Calculated properties

TiMoAl6 [Cmmm] | PBEsol | volume 15.1 A^3/atom
zinc-blende AgCl | PBEsol | n$_e$ − n$_o$ 0.000
Ge1 S1, freestanding sheet | PBE | valence band maximum below the vacuum level 5.12 eV
Mg4CdZnAs4 [Pm] | MACE-MPA-0 (machine-learned potential) (remark: without LO-TO splitting) | highest optical phonon frequency at Γ 256 cm-1
hexagonal niobium phosphide (NbP) [P6$_3$/mmc] | LDA | volume 15.3 A^3/atom
Mn2PtNi [P4/mmm] | PBEsol (remark: not the ground state) | bulk modulus B$_0$ 154 GPa
CSi3 [Pm] | PET-OMAD-S (machine-learned potential) | E$_{form}$ 0.24 eV/atom
LiTlCl3 [Fm-3m] | LDA (remark: without LO-TO splitting) | highest optical phonon frequency at Γ 257 cm-1